DFT results

r²SCAN predicts that an O atom (bonded to 2 In and 2 Ga; to 2 In and 1 Ga without the defect; 3.32 Å from the defect) at an O vacancy holding one H (charge -1; as H on metal; the missing O was bonded to 1 In and 2 Ga; nearest metals Ga at 1.6 Å, In at 1.6 Å, Ga at 2.2 Å, In at 3.1 Å and Ga at 3.6 Å) in amorphous InGaZnO4 quenched at 3 K/ps (remark: not checked against measurements; a learned potential made the glass; metals trap two of the electrons, and in HSE06 such forms are almost never as stable as charge +1; without the cell's charged background, about 0.2 eV higher per unit of positive charge; with the core hole its sign may differ) has an O 1s BE shift (initial state only) vs. mean O BE of the defect-free film of -0.32 eV and an O 1s binding energy shift without final-state effects, relative to the same atom in the absence of the defect of 0.09 eV.